Simulation summary

Task: estimate the DFT (r2SCAN) result for tetragonal CsBe4As3 (P4/mmm, No. 123).
Answer: formation energy -0.35 eV/atom